Computed values

r2SCAN run on Ga₃CuP₂Te₂ in P-4m2, No. 115 finished: strain at the best match to InP(001) that keeps its symmetry = 3.7 %, smallest cell that fits InP(001) within 2% = 157 Å², strain at the best simple match to InP(001) that keeps its symmetry = 3.7 %, strain at the best simple match to InP(001) = 3.7 %
r2SCAN run on CuGa3As2Te2 in P-4m2 finished: strain at the best match to InP(001) that keeps its symmetry = 1.6 %, smallest cell that fits InP(001) within 2% = 17 Å², strain at the best simple match to InP(001) that keeps its symmetry = 1.6 %, strain at the best simple match to InP(001) = 1.6 %
r2SCAN run on Co5Rh4 in I4/mmm finished: strain at the best match to InP(001) that keeps its symmetry = 7.2 %, smallest cell that fits InP(001) within 2% = 105 Å², strain at the best simple match to InP(001) that keeps its symmetry = 7.2 %, strain at the best simple match to InP(001) = 7.2 %